{"formula": "niobium tantalum molybdenum sulfide NbTa2MoS8", "sg": "P-6m2", "xc": "PBE+D3(BJ)", "remark": "doubtful", "average DOS within approximately ±0.4 eV of the Fermi level [states/eV per atom]": 0.491}
{"formula": "SnSi11", "sg": "P3m1", "case": "-1.5% biaxial strain in the (0001) plane", "xc": "rSCAN", "average DOS within approximately ±0.4 eV of the Fermi level [states/eV per atom]": 0.066}
{"formula": "titanium molybdenum sulfide TiMo3S8", "sg": "P-6m2", "case": "-3% biaxial strain in the (0001) plane, other dimensions held", "xc": "r2SCAN+D3(BJ)", "remark": "doubtful: the average over energy may be far from the value at the Fermi level itself, and can even change the other way", "average DOS within approximately ±0.4 eV of the Fermi level [states/eV per atom]": 0.112}
{"formula": "V2Mo2Ge3Si5", "sg": "Amm2", "case": "on the lattice of Nb2Mo2Ge3Si5", "xc": "LDA (VWN)", "average DOS within approximately ±0.4 eV of the Fermi level [states/eV per atom]": 0.389}
{"formula": "PbSi5C5Sn", "sg": "P3m1", "case": "+1.6% biaxial strain in the (0001) plane", "xc": "GGA-PBE", "average DOS within approximately ±0.4 eV of the Fermi level [states/eV per atom]": 0.135}
{"formula": "Co-Ag-Ni compound CoAgNi", "sg": "P3m1", "case": "-2.25% uniaxial strain along [0001], other dimensions held", "xc": "rev-vdW-DF2", "remark": "doubtful", "average DOS within approximately ±0.4 eV of the Fermi level [states/eV per atom]": 1.135, "largest local spin magnetic moment μ_spin [μB]": 1.696, "strain energy Es [meV atom⁻¹]": 5.617, "σ (uniaxial, tension positive) [GPa]": -6.292}
{"formula": "Sn2SeTe3", "sg": "Imm2", "xc": "rev-vdW-DF2", "average DOS within approximately ±0.4 eV of the Fermi level [states/eV per atom]": 0.309}
{"formula": "W3NbS7Se", "sg": "P3m1", "case": "+2% biaxial strain in the (0001) plane", "xc": "r2SCAN+D3(BJ)", "remark": "doubtful", "average DOS within approximately ±0.4 eV of the Fermi level [states/eV per atom]": 0.188}